When BiAlO3 with the perovskite structure (fully optimized at 0 GPa, space group R3c, pseudocubic axes chosen so that a ≤ b ≤ c) is calculated with LDA (remark: not checked against measurements), the average polar shift of Al in the a direction is 0.077 Å, the avg. Al polar shift ∥ b is 0.077 Å and the average polar displacement of Al along c is 0.077 Å.